First-principles data

hybrid DFT (HSE06) predicts that AcRa2SbO6 [R-3, No. 148] has a calculated bandgap energy of 5.04 eV. r²SCAN+rVV10 predicts that C18H12Dy2O14 [P-1, No. 2] has an effective electron mass at 27° to the a* axis of 2.5 m_0, an electron effective mass me* at 13° to [101] of 3.5 m_0 and an electron effective mass at 17° from the normal to the ac plane of 7.5 m_0. hybrid DFT (HSE06) gives NiCr3P4O16 [Pm, No. 6] a largest magnitude of the magnetisation integrated over one Cr-centred atomic sphere of 2.42 Bohr magnetons and a largest magnitude of the magnetisation integrated over one Ni-centred atomic sphere of 1.70 Bohr magnetons. r²SCAN shifted to the HSE06 gap predicts that Nb2Sr4O9 [C2/c, No. 15] has an energy at which direct absorption first reaches 1 per micrometre of 4.84 eV, a calculated absorption edge offset above Eg of 0.32 eV, an energy at which direct absorption first reaches 10 per micrometre of 5.26 eV, a direct optical absorption coefficient α at λ = 589 nm of 0.00 per μm and a theoretical maximum power conversion efficiency of a 0.5 μm thick solar cell from direct absorption of 0.0 %. DFT (r2SCAN) gives Ta2Si [I4/mcm, No. 140] an ωp of 3.60 eV, an rms Fermi velocity ⟨v_F²⟩^(1/2) of 4.08 ×10⁵ m/s, a ρ·λ of 16.8 ×10⁻¹⁶ Ω m², a minimum plasma frequency of 3.32 eV, a maximum plasma energy ħω_p of 4.10 eV and a ρ0λ along the best axis of 14.3 ×10⁻¹⁶ Ω m². r²SCAN+U+rVV10 shifted to the HSE06 gap gives CrPdBr6 [C2/m, No. 12] a long-wavelength refractive index of 2.53, an optical dielectric constant of 6.39, a refractive index at 589 nm of 2.13, a long-wavelength refractive-index anisotropy of 0.574, a refractive-index anisotropy at 589 nm of 0.592 and an energy at which direct absorption first reaches 1 per micrometre of 1.38 eV. DFT (r2SCAN) predicts that RbTiVS4 [Cm] has a largest sphere-integrated spin magnetisation of 1.59 Bohr magnetons. DFT (r2SCAN) gives Pd4YLa [F-43m, No. 216] a Pd 4d PDOS per atom integrated over occupied states of 9.3 and a normalized first moment of the occupied Pd 4d projected density of states about EF of -3.26 eV. r²SCAN+rVV10 shifted to the HSE06 gap predicts that C11H7Cl2NS [P21, No. 4] has a long-wavelength refractive index of 1.88, an optical dielectric constant of 3.54, a refractive index at 589 nm of 1.94, a long-wavelength refractive-index anisotropy of 0.312, a refractive-index anisotropy at 589 nm of 0.346 and an Abbe number (νd) of 20. DFT (r2SCAN) predicts that Ru2Mo [C2/m, No. 12] has a Mo 4d PDOS per atom integrated over occupied states of 5.1, a normalized first moment of the occupied Mo 4d projected density of states about EF of -2.78 eV, a Ru 4d PDOS per atom integrated over occupied states of 7.2 and a normalized first moment of the occupied Ru 4d projected density of states about EF of -3.00 eV. r²SCAN+U predicts that MnSrLi2Cl6 [R3, No. 146] has an energy above the convex hull of 45 meV atom⁻¹ and a density of 2.67 g/cm3. r²SCAN + spin-orbit coupling gives TlKRbCl3 [P21/m, No. 11] a spin splitting ΔEVB of 0.00 meV, a spin-splitting coefficient αVB of 0.00 eV Å, a conduction-band spin splitting of 0.00 meV and a linear spin-splitting coefficient of the conduction band of 0.00 eV Å. DFT (r2SCAN) gives Sn5InMg4 [P4/mmm, No. 123] a calculated bandgap energy of 0.00 eV. r²SCAN+rVV10 gives Fr2GeCl4 [I4/mmm, No. 139] a conduction-band effective mass parallel to the ab plane of 0.23 m_0 and an electron effective mass along [001] of 9.5 m_0. DFT (r2SCAN) predicts that V2MnSe4 [C2/m, No. 12] has a principal EFG component Vzz at the Mn site of -1.67 ×10²¹ V/m², a Mn-site field-gradient asymmetry parameter of 0.28, a size of the Mn NMR quadrupolar coupling CQ of 13.3 MHz, a highest ν_NQR(Mn) of 3.93 MHz, a principal EFG component Vzz at the V site of 2.97 ×10²¹ V/m² and a V-site field-gradient asymmetry parameter of 0.15. r²SCAN+U gives V2TaO6 [Amm2, No. 38] a Bader volume averaged over Ta sites of 9.0 Å^3, a Bader volume averaged over V sites of 7.4 Å^3 and a Bader volume averaged over O sites of 12.0 Å^3. DFT (r2SCAN) predicts that CoCeGe3 [I4mm, No. 107] has a largest sphere-integrated spin magnetisation of 0.88 Bohr magnetons. DFT (r2SCAN) gives In2HfSc [P4/mmm, No. 123] a bare Drude plasma energy of 4.20 eV, a minimum unscreened plasma energy over polarizations of 2.71 eV, a position of the lowest plasmon resonance of 13.63 eV, a solar absorptance of an opaque sample of 48 %, a visible transmittance T_vis at a film thickness of 10 nm of 27 % and a width of the photon-energy range with hyperbolic dispersion of 0.00 eV. hybrid DFT (HSE06) predicts that PuYRbBr6 [P-31c, No. 163] has a calculated Eg (direct) of 1.66 eV. DFT (r2SCAN) predicts that Ca6ZrO8 [Fm-3m] has a principal EFG component Vzz at the Ca site of 2.11 ×10²¹ V/m², a Ca-site field-gradient asymmetry parameter of 0.61, a size of the Ca NMR quadrupolar coupling CQ of 2.08 MHz, a highest ν_NQR(Ca) of 0.428 MHz and a principal EFG component Vzz at the Zr site of 0.00 ×10²¹ V/m². DFT (r2SCAN) predicts that InHfY2N [P4/mmm, No. 123] has a nearest-neighbour Hf–N distance of 2.19 angstrom, a nearest-neighbour Y–N distance of 2.43 angstrom and a nearest-neighbour Y–In distance of 3.28 angstrom. DFT (r2SCAN) predicts that Cu4Ce2LaSi4 [Immm, No. 71] has an atomic volume of 18.9 Å3/atom. DFT (r2SCAN) predicts that Zn3Cu5Y4 [Pm, No. 6] has a N_4d(EF) of Y in states/(eV·Y atom) of 1.05, a N_3d(EF) of Cu in states/(eV·Cu atom) of 0.080 and a N_3d(EF) of Zn in states/(eV·Zn atom) of 0.010. DFT (r2SCAN) gives Pt2FeCa2 [Immm, No. 71] an enthalpy of formation of -0.73 eV per atom. DFT (r2SCAN) predicts that LiSi2N3 [Cmc21, No. 36] has a splitting of the top two valence bands of 0.00 eV. DFT (r2SCAN) predicts that Al3In2RhY3 [P-62m, No. 189] has an avg. Bader charge (Y) of 1.59 e, an avg. Bader charge (Rh) of -2.95 e, an avg. Bader charge (In) of -1.79 e and an avg. Bader charge (Al) of 0.59 e. DFT (r2SCAN) gives PuPb2NaO6 [R3, No. 146] an effective mass of electrons of 11.00 m_0. DFT (r2SCAN) gives BiPd6La [P4/mmm, No. 123] an enthalpy of formation of -0.51 eV per atom. r²SCAN+rVV10 gives C16H12N2O [P1, No. 1] a shear elastic modulus of 3.5 GPa, a Young's modulus (Y) of 9.4 GPa, a Poisson's ratio (μ) of 0.35, a density of 1.29 g/cm3, a bulk modulus of 10.2 GPa and a Ranganathan–Ostoja-Starzewski anisotropy index of 2.0. DFT (r2SCAN) predicts that Ag3Ca2Ge2 [C2/m, No. 12] has a ρλ figure of merit along the worst transport axis of 47.8 ×10⁻¹⁶ Ω m². DFT (r2SCAN) gives CrPdLaO6 [P-31c, No. 163] an avg. spin mag. moment per Cr (own + induced) of 1 Bohr magnetons. hybrid DFT (HSE06) predicts that IrS2H [R3m, No. 160] has a calculated bandgap energy of 2.47 eV.